Computed values

cubic Cu2O(SeO3) by r2SCAN+U, at 300 K with vibrations → atomic volume at room temperature with phonon contributions (r2SCAN+U) 12.90 Å^3/atom